First-principles data

- *MoOF3 → *MoOF2 + *F over Mo(110): harmonic transition-state theory on r2SCAN+rVV10//rev-vdW-DF2 (remark: the same calculation in rev-vdW-DF2 missed its lab check on barriers) log10(k1/s⁻¹), forward step, T = 200 °C 8.7, log10(k1/s⁻¹), forward step, T = 300 °C 9.4, log10(k1/s⁻¹), forward step, T = 400 °C 9.9, log10 of the site-normalized backward rate constant in s⁻¹ at unit coverages, 300 °C 6.7
- rutile titanium(IV) oxide, substitutional copper on the titanium site, charge -2, spin 1/2, about C2h symmetry, nucleus: O with 2 Ti at 1.85 Å and 1 Cu at 2.09 Å, 2.09 Å from the atom with the most spin, mean of 2 alike: HSE06 isotropic ¹⁷O hyperfine constant A_iso -8.74 MHz, anisotropic ¹⁷O hyperfine coupling constant b (A∥ = a + 2b) -2.26 MHz, oxygen-17 quadrupole coupling constant (QCC) -1.71 MHz, EFG asymmetry parameter η 0.46, local spin population from Voronoi analysis 0.008 electrons, s-projected spin magnetization within the atom's PAW sphere 0.001 electrons
- phosphorus adatom on the (0001) surface of cobalt: RPBE//rev-vdW-DF2 (remark: the same calculation in rev-vdW-DF2 missed its lab check) ΔEf [PH3(g)/H2(g) reference] -0.98 eV
- C_Ta in TaSi2(10-12) (Si-terminated, site depth 3.3 Å), structural relaxation displaces carbon from the site: r2SCAN+rVV10 on rescaled rev-vdW-DF2 geometries (remark: the same calculation in rev-vdW-DF2 missed its lab check on pure metals; a host atom moved far off its site; reference state: a host atom moved far off its site; reference state: metastable, as the impurity lies lower away from the site) E_seg (vs. equivalent site 4.2 Å deep, negative when this site is preferred) -0.98 eV
- wurtzite Al0.83Sc0.17N with Gd on 4.17% of the cation sites, stress-free, one quasi-random Al38Sc8Gd2N48 cell, uniform polarization reversal through the layered hexagonal structure: GGA-PBEsol (remark: the same calculation in r2SCAN+rVV10 missed its lab check; real films switch at far lower fields) intrinsic coercive field for forward switching, from the steepest slope of the energy path 18.0 MV/cm, intrinsic Ec from the steepest slope of the path (backward) 18.0 MV/cm
- amorphous InGaZnO4 (cooled at 270 K/ps), Zn atom (with a share of the trapped electrons; neighbours O at 2.06, 2.10 and 2.24 Å; nearest metal Zn at 2.57 Å; 1.67 Å from the defect) at an O vacancy (charge 0; the missing O was bonded to 1 In and 2 Zn; nearest metals Zn at 1.7 Å, Zn at 1.7 Å, In at 2.5 Å, Ga at 3.6 Å and Zn at 3.6 Å): LAK ΔSCF on r2SCAN geometries (remark: not checked against measurements; a learned potential made the glass) Zn 2p XPS binding energy shift vs. the mean over Zn atoms in the defect-free film 0.00 eV
- amorphous In-Ga-Zn oxide (In:Ga:Zn = 1:1:4), Zn atom (neighbours O at 1.94, 1.95, 1.96 and 2.01 Å; nearest metal Zn at 2.95 Å), defect-free, quenched sample 2: r2SCAN ΔSCF (remark: not checked against measurements; a learned potential made the glass) Zn 2p XPS binding energy shift vs. the mean over Zn atoms in the defect-free film -0.16 eV
- N-for-O substitution in amorphous In-Zn oxide with 2 In to every 1 Zn, at the oxygen site whose three bonds to indium measured 2.05, 2.11 and 2.13 Å before defect formation: r²SCAN (remark: a learned potential made the glass; not checked against measurements, and a related check on crystals missed; the RPA puts such levels lower in energy; one site in one model) (-/+) transition level below the conduction band 0.27 eV
- wurtzite AlN co-doped with Ca (4.17% of cation sites) and Zr (4.17% of cation sites), zero external stress, random alloy modelled by one Al44Ca2Zr2N48 SQS: LDA longitudinal acoustic velocity along c (open circuit) 10.06 km/s
- wurtzite aluminium nitride, carbon interstitial, total magnetization (μB): 0 for q = +2, 1 for q = +1, metastable minimum for q = +2: HISS ΔQ in the one-dimensional configuration coordinate diagram (+2/+1) 3.62 amu^½ Å, maximum atomic displacement between charge states +2 and +1 0.58 Å
- an adlayer of SiH3 on Si-terminated PtSi(011) (axes b < a < c), 1.58 nm² cell: rev-vdW-DF2 (remark: not checked against measurements) adlayer formation energy per adsorbate at 0.6/nm², with gaseous SiH4 and H2 as reference states -0.90 eV, adlayer formation energy per adsorbate at 2.5/nm², with gaseous SiH4 and H2 as reference states -0.93 eV, adlayer formation energy per adsorbate at 3.8/nm², with gaseous SiH4 and H2 as reference states -0.90 eV, adlayer formation energy per adsorbate at 5.1/nm², with gaseous SiH4 and H2 as reference states -0.89 eV, adlayer formation energy per adsorbate at 5.7/nm², with gaseous SiH4 and H2 as reference states -0.80 eV, adlayer formation energy per adsorbate at 6.3/nm², with gaseous SiH4 and H2 as reference states -0.72 eV
- gas-phase abstraction reaction of H atoms with NbI5 to give NbI4 and HI: ωB97M-V//ωB97X-D3(BJ) (remark: this method missed its lab check on transition metals' reaction enthalpies) H(products) − H(reactants) at 298 K -198.3 kJ/mol, reaction Gibbs energy ΔrG at 100 °C and 1 bar -217.9 kJ/mol, reaction Gibbs energy ΔrG at 200 °C and 1 bar -223.0 kJ/mol, reaction Gibbs energy ΔrG at 300 °C and 1 bar -227.9 kJ/mol, reaction Gibbs energy ΔrG at 400 °C and 1 bar -232.6 kJ/mol
- Ru adatom on CsCl-structured RuAl(110) with mixed Al–Ru termination, bulk-terminated surface: GGA-PBEsol (remark: not checked against measurements; its lowest form is Ru on Al's site plus Al adatom; uses lower magnetic states in which it wasn't relaxed) effective formation energy for the stoichiometric composition of the bulk at 300 °C, relative to that bulk 1.24 eV
- the product complex of the gas-phase ligand exchange RuOF4 + Al(CH3)3 → RuO(CH3)F3 + Al(CH3)2F, singlet: ωB97X-D3(BJ) interatomic distance R(Ru-F) for the bond cleaved during the reaction 2.24 Å, Ru-F Mayer bond order (bond broken by the reaction) 0.32, interatomic distance R(Al-C) for the bond cleaved during the reaction 4.34 Å, Al-C Mayer bond order (bond broken by the reaction) 0.00, Ru–C separation for the bond created by the reaction 2.05 Å, ruthenium-carbon bond order from Mayer analysis for the bond that the reaction forms 1.01
- otherwise clean Si(001)-2×1, calculated in a cell of four dimers, reaction H* + H* → H2(g) (recombinative desorption) at the two atoms of one dimer (Si-H and Si-H), slab model with a 1.18 nm² lateral cell: HSE06-D3(BJ)//r2SCAN+rVV10 (remark: not checked against measurements) reaction energy to the separated products 2.05 eV, reaction energy ΔE before by-product desorption, products adsorbed 1.95 eV, desorption energy of the gaseous product 0.10 eV
- dried amorphous SiO2, with strained, exposed Si and 1.4 free OH per nm², C atom (bonded to 3 H and C; 2.8 Å above the adsorbate-free surface's top heavy atom) of intact adsorbed SiMe3(NEt2), coverage 0.69 per nm²: PBEsol ΔSCF on r2SCAN+rVV10 geometries (remark: its lab check passed, but had no case like this; one small patch, and a learned potential made the glass; the surface is metastable, as it has a lower form) C 1s core-level binding energy (CLBE, from the surface's pre-adsorption vacuum level, aligned to one measured peak) 291.37 eV
- gas-phase ion-pair formation e⁻ + WO2(OMe) → WO(OMe)⁺ + O⁻ + e⁻: B2GP-PLYP-D3(BJ)//ωB97X-D3(BJ) (remark: not checked against measurements; a ground state's spin is unsure) Eth (thermochemical, 0 K) 13.61 eV
- manganese–tungsten neutral-atom pair in isolation, lowest state identified, atoms colliding head-on, vs. initial relative kinetic energy: scalar-relativistic CCSD(T) (remark: not checked against measurements) minimum approach distance at an energy of 300 eV 0.837 Å, minimum approach distance at an energy of 1000 eV 0.634 Å, minimum approach distance at an energy of 3000 eV 0.4584 Å
- amorphous In-Zn-O with In:Zn = 1:3, O atom (bonded to 2 In and 2 Zn at 1.98 to 2.20 Å), defect-free, melt-quenched sample 2: r2SCAN with semicore states (remark: such values missed their lab check; a learned potential made the glass) ¹⁷O QCC (C_Q) 1.34 MHz
- an adlayer of RuCp on Ru/Si-terminated CsCl-type RuSi(110), 1.7 nm² cell: rev-vdW-DF2 work function at a coverage of 4.1 per nm² 3.63 eV, q_Bader per adsorbate (average, 4.1 nm⁻²) -0.19 e
- Ba3Ge5 (Cmcm, orthorhombic), r2SCAN-relaxed structure, b < a < c: HSE06 ballistic conductance per unit area across the (001) plane 0.213 ×10¹⁵ S/m², ballistic conductance per unit area across the (100) plane 0.184 ×10¹⁵ S/m², ballistic conductance per unit area across the (010) plane 0.184 ×10¹⁵ S/m², ballistic conductance per unit area across the (110) plane 0.200 ×10¹⁵ S/m², ballistic conductance per unit area across the (101) plane 0.210 ×10¹⁵ S/m², ballistic conductance per unit area across the (011) plane 0.210 ×10¹⁵ S/m²
- Al-terminated C15 Al2Ca(111) with a flat, clean surface, cleaved so that the top layer lies 1.73 Å above the next layer, (Ca), 1×1 cell: LAK + Boltzmann transport (remark: the same calculation in r2SCAN missed its lab check on pure metals) surface diffuseness 1 − p (0 = fully specular) 0.490, surface-scattering contribution to the resistivity–thickness product per surface, thick-film limit 8.76 μΩ cm nm, surface diffuseness 1 − p of the unrelaxed structure (0 = fully specular) 0.496, Δρ·d per surface, thick-film limit, p = 0 17.86 μΩ cm nm
- F on O's site in amorphous Ga-Zn oxide (Ga:Zn = 5:1), at an O site originally bonded to Ga at 1.81 Å, Ga at 1.84 Å, Zn at 2.08 Å: DD-PBE0 (remark: a learned potential made the glass; not checked against measurements; one site in one model) (-/+) transition level below the conduction band 0.44 eV
- the gas-phase dissociative electron attachment e⁻ + RuI(CO)3 → RuI(CO)2⁻ + CO: CCSD(T)//ωB97X-D3(BJ) (remark: not checked against measurements) Eth (thermochemical, 0 K) -1.69 eV
- gas-phase oxidative addition RhCp + SiH2Cl2 → RhH(SiHCl2)Cp: PBE0-D3(BJ)//ωB97X-D3(BJ) (remark: the same calculation in ωB97M-V missed its lab check on transition metals' reaction enthalpies) H(products) − H(reactants) at 298 K -218.1 kJ/mol
- cyclo[C(CH2CH3)CH2CH2CH2CH2]* → cyclo[C(CH2CH3)CH2CH2CH2CH]* + H* on Rh(111): rev-vdW-DF2 stretched C-H bond length in the TS geometry (bond breaking) 1.18 Å, abs(ν_imag) at the TS, rigid slab 100 cm^-1, net Bader charge of the adsorbate at the transition state 0.05 e, E_ZPE(TS) − E_ZPE(IS) -0.04 eV
- tetragonal (P42/nmc) Hf0.5Zr0.5O2 with Sb on 6.25% of the cation sites and compensating vacancies on 1.56% of the O sites, stress-free, one quasi-random Hf15Zr15Sb2O63 cell: r2SCAN+rVV10 (remark: the tetragonal cell is distorted, and is tetragonal only on average) average effective coordination number of O 3.3, mean interatomic distance from O to its bonded neighbors 2.139 Å
- gas-phase dissociative electron attachment e⁻ + SiPh(OMe) → SiPh⁻ + OCH3: ωB97M-V//ωB97X-D3(BJ) (remark: not checked against measurements) Eth (thermochemical, 0 K) 3.59 eV
- gaseous Hacnac, name: 4-methylamino-3-penten-2-one: binary-encounter-Bethe (BEB) theory on Hartree-Fock orbitals with an ωB97M-V threshold (remark: not checked against measurements) electron energy E_max at peak ionization cross section 80 eV
- amorphous HfO2 surface with an OH density of 6.7 nm⁻², reaction O-H* + HfCl4 → O-HfCl3* + HCl at a full inhibitor layer of aniline (bound by aniline + OH* → C6H6N* + H2O; 4.2 per nm²), less one molecule per cell,, 1.19 nm² of surface per supercell: optB88-vdW//r2SCAN+rVV10 (remark: not checked against measurements; from a constrained structure, not a true saddle; one patch of a glass that a learned potential made; the top may be a constrained point on the way into the layer) ETS relative to the separated reactants -0.53 eV, change in transition-state energy on inhibition, inhibited minus uninhibited, most favourable site on each surface 0.96 eV
- tungsten silicide (I4/mmm, tetragonal), (101) slab, outer planes as cut: W/Si/Si/W at depths of 0.0/1.0/2.0/3.0 Å, axes: 3.2 × 3.2 × 7.9 Å: rev-vdW-DF2 (remark: not checked against measurements) surface formation energy (at mid-range chemical potentials) 4.16 J/m2, surface formation energy (Si-poor limit) 3.90 J/m2, surface formation energy (Si-rich limit) 4.42 J/m2
- gas-phase reaction BCl(OH)2 → BCl(OH) + OH: ωB97M-V//PBE0-D3(BJ) (remark: not checked against measurements) bond strength as the dissociation enthalpy at T = 298 K 619.1 kJ/mol, Gibbs free energy change of the reaction at 298 K and 1 bar 569 kJ/mol, Gibbs free energy change of the reaction at 500 K and 1 bar 534 kJ/mol, Gibbs free energy change of the reaction at 700 K and 1 bar 500 kJ/mol